Computed values

[DFT (r2SCAN)] AgAl₅ (space group P3m1), Cu_{Ag} defect (site 2 of 2), sublattice concentration 1/8: density of states within about 0.4 eV of the Fermi energy = 0.345 states/eV per atom
[DFT (r2SCAN)] V6CoPd (space group Pm-3), neutral Pd-on-Co antisite, 32-atom cell: density of states within about 0.4 eV of the Fermi energy = 1.193 states/eV per atom
[hybrid DFT (HSE06)] Ti₇Nb₃Ga₃Sb₃ (space group P6̄2m), neutral Va_{Ti} defect (15-fold site), periodic cell with 32 atoms: density of states within about 0.4 eV of the Fermi energy = 0.545 states/eV per atom
[MS-PBEl] Fe₅Ga₂Al (space group I4/mmm), Sn_{Ga} defect, 25% Sn-doped: density of states within about 0.4 eV of the Fermi energy = 0.854 states/eV per atom, spin polarisation near the Fermi level = -34.67 %, total magnetic moment per cell = 18.85 Bohr magnetons, highest spin moment of any atom = 2.531 Bohr magnetons
[hybrid DFT (HSE06)] MgCu₄Bi (space group F4̄3m): density of states within about 0.4 eV of the Fermi energy = 0.270 states/eV per atom, arithmetic mean of the Voigt and Reuss shear moduli = 31.51 GPa, Young's modulus (Voigt–Reuss–Hill average) = 84.30 GPa, elastic modulus C11 = 117.6 GPa, elastic modulus C12 = 71.15 GPa, elastic modulus C44 = 38.64 GPa
[DFT-PBEsol] In₃Ga₃As₂Sb₄ (space group C222): density of states within about 0.4 eV of the Fermi energy = 0.404 states/eV per atom
[rMS-RPBEl] TaNbPd (space group P4/nmm): density of states within about 0.4 eV of the Fermi energy = 0.766 states/eV per atom
[DFT (LDA)] Y₂TeSe (space group P6₃/mmc), neutral Yᵢ defect, periodic cell with 32 atoms: density of states within about 0.4 eV of the Fermi energy = 0.514 states/eV per atom